compound & system & method & remark & reaction energy of the conversion [eV] \\
\hline
clean Y₂O₃(111) surface of the bixbyite phase & reaction Y* + In(CH3)3(g) → [1 In in Y's place]* + Y(CH3)3(g) at a top Y atom (originally bonded to 5 O), 1.94 nm² cell & rev-vdW-DF2//r2SCAN+rVV10 & not checked against measurements & 5.16 \\
bare rutile SnO2(110) & reaction Sn* + SiBr4(g) → [1 Si in Sn's place]* + SnBr4(g) at a top Sn atom (originally bonded to 5 O), 1.29 nm² cell & RPBE//r2SCAN+rVV10 & not checked against measurements; sensitive to the slab's thickness & -1.92 \\